Computed values

| formula | symmetry | system | functional | lowest Γ-point phonon frequency excluding acoustic modes (imaginary reported as negative) [cm⁻¹] |
|---|---|---|---|---|
| AuCu7 | Fm-3m | - | GFN1-xTB (tight binding) | 63.99 |
| Ti6Ge2Si | P-62m | - | DFT-PBEsol | 134.7 |
| InZn2Y2 | P4/mbm | - | PET-OMAD-S (machine-learned potential) | 68.50 |
| GaCoMoC | P-6m2 | - | HISS | 89.00 |
| Pb7Bi3O2 | I4/mmm | - | DFT-r2SCAN | -74.85 |
| Co5Ta3 | Cmmm | - | PET-OMat-S (machine-learned potential) | 83.67 |
| Mg6TeSe5 | C2/m | - | DFT-r2SCAN | 75.51 |
| HfZr3Co4 | Pmmm | - | MACE-MPA-0 (machine-learned potential) | 53.42 |
| Au9CuNi2 | Cmmm | - | DFT-PBEsol | 65.78 |
| Fe3CrZr4 | P4/mmm | - | PET-OMat-S (machine-learned potential) | 59.57 |
| ZnMnGe | P4/nmm | on the lattice of MgMnGe | DFT-PBEsol | 85.51 |
| In2CuSnNi2 | P-6m2 | - | DFT-PBEsol | -85.31 |
| HgCsCl3 | Pm-3m | at the lattice parameters of CsPbCl3 | MACE-MPA-0 (machine-learned potential) | -91.04 |
| AuAg2CsS2 | C2/c | - | MACE-MPA-0 (machine-learned potential) | 14.01 |
| In2Mg | I4/mmm | [110] axis strained uniaxially by +1.5% | DFT-PBEsol | 44.81 |
| Co5MoWTi | Amm2 | - | PET-OMat-S (machine-learned potential) | 70.80 |